First-principles data

According to DFT (r2SCAN), Mg2 Mo1 O4 in Fd-3m, no. 227 has an α_V/3 at 300 K (r2SCAN, full QHA) of 5.2 ppm/°C and a fraction of the positive contribution to thermal expansion canceled by modes with negative Grüneisen parameters at 300 K (r2SCAN) of 27 %. At the r2SCAN+U level, Nb1 Ni3 O6 in P-1, no. 2 shows a calculated density of 5.87 g/cm3 and an energy above the lowest-energy combination of other phases of 26 meV per atom. At the r2SCAN+rVV10 level, Au1 Ba1 P1 in P63/mmc, no. 194 shows a calculated density of 7.98 g/cm3, an energy above the lowest-energy combination of other phases of -76 meV per atom, a cohesive energy (E_coh) of 4.23 eV/atom and an electronic DOS g(E_F) of 0.08 per eV per atom. At the DFT (r2SCAN) level, the (001) surface plane of tetragonal dimanganese boride shows a surface energy of 2.80 J/m². According to DFT (r2SCAN), the (101) surface plane of Fe13 Si2 in P-1, no. 2 has a work function of 4.01 eV. According to DFT (r2SCAN), La2NiO5 in C2/c has a magnetic moment of 0.00 μ_B/atom. According to r2SCAN+rVV10, Mo1 O4 Sn2 in P42/m, no. 84 has a magnetic moment of 0.00 μ_B/atom. According to r2SCAN+rVV10, Ba1 Hf1 S2 Se1 in Pnma, no. 62 has an atomic volume of 25.3 Å^3/atom. According to DFT (r2SCAN), In4B in R-3m has a calculated density of 6.58 g/cm3, a cohesive energy (E_coh) of 3.06 eV/atom and an electronic DOS g(E_F) of 0.36 per eV per atom. At the r2SCAN+U level, Ir3 Mn2 O8 in P4332, no. 212 shows an enthalpy of formation of -1.20 eV/atom. According to hybrid DFT (HSE06), ordered Mg0.4Cd0.6S in Imm2, no. 44 has a theoretical minimum direct band gap of 2.92 eV and a theoretical E_g^SOC of 2.91 eV. According to r2SCAN+rVV10, Fe2AlSb in P-6m2 has a highest magnetic moment on any atom of 2.41 μ_B, a μ_0M_s of 0.00 T, a magnitude of the spin polarization at the Fermi level of 0.00 % and an energy by which FM order is favored over the best competing order of -9 meV per magnetic atom. According to PET-OMat, harmonic, on a structure that the potential relaxed and DFT didn't, Fe5 V3 Zn2 in P4/nmm, no. 129 has a lowest Γ-point optical phonon frequency from a machine-learned potential (negative if imaginary) of 34 cm⁻¹, a highest zone-centre mode wavenumber from an ML force field neglecting LO/TO splitting of 290 cm⁻¹, a minimum phonon frequency over cell-doubling q-points with a machine-learned interatomic potential (negative values denote imaginary frequencies) of 17 cm⁻¹, a most negative phonon frequency (MLIP, 0 if no imaginary modes) of 0 cm⁻¹, an upper limit of the phonon spectrum predicted by an ML potential of 308 cm⁻¹ and a MLIP-predicted mean phonon wavenumber of 186 cm⁻¹. At the r2SCAN+rVV10 level, RhZrTe4 in P21/m shows an atomic volume of 27.8 Å^3/atom. According to r2SCAN+U+rVV10, Fe9(OH)27·5H2O in P1, no. 1 has a calculated density of 2.69 g/cm3 and an energy above the lowest-energy combination of other phases of 58 meV per atom. According to DFT (r2SCAN), C1 S5 Sr1 Zr3 in Cmc21, no. 36 has a theoretical minimum direct band gap of 0.90 eV. At the DFT (r2SCAN) level, La2 Mg1 Mn2 N2 P2 in I4/mmm, no. 139 shows a calculated density of 5.37 g/cm3, an energy above the lowest-energy combination of other phases of 70 meV per atom, a cohesive energy (E_coh) of 4.76 eV/atom and an electronic DOS g(E_F) of 0.06 per eV per atom. According to r2SCAN+rVV10, cadmium telluride in Pnnm, no. 58 has a calculated density of 5.87 g/cm3 and a cohesive energy (E_coh) of 2.38 eV/atom. As measured, CdTe (F-43m) has a density of 5.85 g/cm³ (300 K). As measured, CdTe (β, F-43m) has a cohesive energy of 2.08 eV per atom (298 K). According to hybrid DFT (HSE06), Ba1 F11 Fe1 Mn3 in R3c, no. 161 has an enthalpy of formation of -3.06 eV/atom. According to HSE06+D3, CoGa2VTe6 in P-3m1 has a theoretical E_gap of 0.00 eV. According to DFT (r2SCAN), Fe4 Ni5 Sn9 in Cmmm, no. 65 has a calculated density of 8.29 g/cm3, an energy above the lowest-energy combination of other phases of 86 meV per atom, a cohesive energy (E_coh) of 3.96 eV/atom and an electronic DOS g(E_F) of 0.39 per eV per atom. According to r2SCAN+rVV10, Rb2TiNbSe4 in P3m1 has an enthalpy of formation of -1.27 eV/atom. According to DFT (r2SCAN), Ga2 O7 Si2 in C2/m, no. 12 has an enthalpy of formation of -2.54 eV/atom. At the DFT (r2SCAN) level, Li5NbO4 in P2/c shows an atomic volume of 8.7 Å^3/atom.